[r2SCAN] Zr3Ir2PdGaAl2 (Amm2, #38): formation energy per atom = -1.0 eV atom⁻¹
[r2SCAN] ordered Ta0.5Nb2.5Ir (P-4m2, #115): formation energy per atom = -0.5 eV atom⁻¹
[r2SCAN] AgCu5 (P-62m, #189): formation energy per atom = 0.1 eV atom⁻¹
[PBEsol] ThTlAuSe3 (Cmcm, #63): formation energy per atom = -1.0 eV atom⁻¹
[PBEsol] InRhF6 (R-3): formation energy per atom = -2.0 eV atom⁻¹
[r2SCAN-L] Ga2AlSb3 (F222, #22) (remark: doubtful: it includes the strain energy of another functional's geometry): formation energy per atom = 0.1 eV atom⁻¹
[PET-OMAD-S (machine-learned potential)] Hf2Pb (I4/mcm): formation energy per atom = 0.0 eV atom⁻¹
[PBEsol] ordered AlAs0.5Sb0.5 (Aem2, #39): formation energy per atom = -0.3 eV atom⁻¹